Simulation summary

Calculations on interstitial F in a-InGaZnO4 cooled at a rate of 270 K ps⁻¹ (EF at the CBM, referenced to ½F2) with DD-PBE0 (remark: a learned potential made the glass; not checked against measurements) yield a site-to-site variation (standard deviation) of ΔHf for the defect with charge -1 of 0.27 eV.